| formula | system | method | remark | oxygen-17 quadrupolar coupling C_Q [MHz] | EFG asymmetry parameter η |
|---|---|---|---|---|---|
| am-InGaZnO4 | O atom (neighbours Ga at 1.81 Å (which has 4 O), In at 2.06 Å (4 O), In at 2.15 Å (6 O); 3.75 Å from the defect) at interstitial H (charge -1; as H on metal; nearest metals In at 1.9 Å, In at 2.2 Å, Ga at 2.6 Å, Ga at 2.6 Å and Zn at 2.8 Å) | DFT-r2SCAN | such values missed their lab check; a learned potential made the glass; usually not the lowest form at this charge | 4.25 | 0.38 |